Computed values

When K replacing Sb in orthorhombic Sb2Se3 (on the 4c site with 6 Se neighbours at a mean 2.95 Å) is calculated with r2SCAN+rVV10, the net atomic charge of K from Bader analysis, defect charge state 0 is 0.78 e and the net atomic charge of K from Bader analysis, defect charge state -2 is 0.78 e.
We ran r2SCAN on K replacing B in c-BN and found that its net atomic charge of K from Bader analysis, defect charge state +2 is 0.75 e, its net atomic charge of K from Bader analysis, defect charge state +1 is 0.73 e and its net atomic charge of K from Bader analysis, defect charge state -2 is 0.60 e.
We ran r2SCAN+rVV10 on K replacing Mo in 3R-MoS2 (R3m, #160) and found that its net atomic charge of K from Bader analysis, defect charge state 0 is 0.68 e, its net atomic charge of K from Bader analysis, defect charge state -2 is 0.64 e and its net atomic charge of K from Bader analysis, defect charge state -3 is 0.62 e.
We ran r2SCAN on a K interstitial defect in ordered In0.25Al0.75P (P-43m, #215) (an ordered alloy) (remark: this charge state isn't settled) and found that its net atomic charge of K from Bader analysis, defect charge state -1 is 0.72 e.